DFT results

Within r2SCAN, C (Fd-3m) (in shear on (110) along [001], other stresses relaxed) (remark: not checked against measurements) is found to have an engineering shear strain γ at the ideal shear strength of 19.2 %.

Within r2SCAN, OZn (P6_3mc) (wurtzite structure, in shear on (10-11) along [-12-10], other stresses relaxed) (remark: not checked against measurements) is found to have an engineering shear strain γ at the ideal shear strength of 26.4 %.

LiNbO3 (R3c) (LiNbO3-type structure, in shear on (01-12) along [0-111], other stresses relaxed) was studied in r2SCAN (remark: not checked against measurements), where its engineering shear strain γ at the ideal shear strength equals 16.6 %.

Ag (Fm-3m) (in shear on (001) along [100], other stresses relaxed) was studied in PBEsol (remark: not checked against measurements), where its engineering shear strain γ at the ideal shear strength equals 10.5 %.

AlN (P6_3mc) (wurtzite structure, in shear on (10-10) along [0001], other stresses relaxed) was studied in RPBE (remark: not checked against measurements; in r2SCAN an instability sets in before the peak), where its engineering shear strain γ at the ideal shear strength equals 31.5 %.

B2Zr (P6/mmm) (AlB2-type structure, in shear on (10-10) along [0001], other stresses relaxed) was studied in RPBE (remark: not checked against measurements; the crystal gives way abruptly), where its engineering shear strain γ at the ideal shear strength equals 28 %.

La2O3 (P-3m1) (A-type structure, in shear on (11-20) along [0001], other stresses relaxed) was studied in PBEsol (remark: not checked against measurements; the indices depend on the axes' setting, which may be turned 180° about c from the usual one), where its engineering shear strain γ at the ideal shear strength equals 35 %.

Within r2SCAN, Ti (P6_3/mmc) (in shear on (0001) along [1-100], other stresses relaxed) (remark: not checked against measurements; in r2SCAN the structure is unstable, or nearly so, even before it's strained; sensitive to the electronic smearing; earlier instabilities weren't tested) is found to have an engineering shear strain γ at the ideal shear strength of 19.2 %.

Al2O3 (R-3c) (corundum-type structure, in shear on (01-12) along [01-1-1], other stresses relaxed) was studied in r2SCAN (remark: not checked against measurements), where its engineering shear strain γ at the ideal shear strength equals 24.5 %.

GaAs (F-43m) (in shear on (001) along [110], other stresses relaxed) was studied in r2SCAN (remark: not checked against measurements), where its engineering shear strain γ at the ideal shear strength equals 28 %.

Within r2SCAN, InP (F-43m) (in shear on (110) along [001], other stresses relaxed) (remark: not checked against measurements) is found to have an engineering shear strain γ at the ideal shear strength of 27.1 %.

CdTe (F-43m) (in shear on (111) along [11-2], other stresses relaxed) was studied in r2SCAN (remark: not checked against measurements; another distortion may set in much earlier), where its engineering shear strain γ at the ideal shear strength equals 49 %.

Fe (Im-3m) (in shear on (110) along [1-10], other stresses relaxed) was studied in r2SCAN (remark: not checked against measurements; functionals differ widely for this metal), where its engineering shear strain γ at the ideal shear strength equals 24.5 %.

Within r2SCAN, O2Zr (P4_2/nmc) (tetragonal structure, in shear on (010) along [100], other stresses relaxed) (remark: not checked against measurements; in r2SCAN an instability sets in before the peak) is found to have an engineering shear strain γ at the ideal shear strength of 19.5 %.

CSi (P6_3mc) (4H polytype, in shear on (10-11) along [-12-10], other stresses relaxed) was studied in RPBE (remark: not checked against measurements), where its engineering shear strain γ at the ideal shear strength equals 28 %.

AlNi (Pm-3m) (in shear on (110) along [001], other stresses relaxed) was studied in r2SCAN (remark: not checked against measurements; in r2SCAN an instability sets in before the peak), where its engineering shear strain γ at the ideal shear strength equals 24.5 %.